Mn at the Σ17 (410)[001] symmetric tilt grain boundary in fcc Cu, substitutional (Cu replaced), solute loading 3.79 atoms per nm² by PBEsol + Landauer transport (remark: the same calculation in r2SCAN missed its lab check on pure metals' clean boundaries; the functionals differ widely on the added resistance; what a magnetic solute adds depends strongly on the functional; may not be converged) => spin-up specific resistance 0.289 fΩ m², spin-down areal resistance 0.473 fΩ m²
substitutional Co on Al sites at the Σ3 (111)[1-10] STGB in CsCl-structured RuAl, 1.62 solute atoms/nm² by LDA + Landauer transport (remark: the same calculation in r2SCAN missed its lab check on pure metals' clean boundaries; what a magnetic solute adds depends strongly on the functional; may not be converged) => spin-up specific resistance 3.58 fΩ m², spin-down areal resistance 3.32 fΩ m²
Co impurity at the hcp Ru (11-22)[1-100] symmetric tilt GB, substitutional (Ru replaced), solute loading 1.06 atoms per nm² by PBEsol + Landauer transport (remark: the same calculation in r2SCAN missed its lab check on pure metals' clean boundaries; what a magnetic solute adds depends strongly on the functional; the functionals differ on the solute's moment; may not be converged; its magnetic state is unsure) => spin-up specific resistance 0.817 fΩ m², spin-down areal resistance 0.817 fΩ m²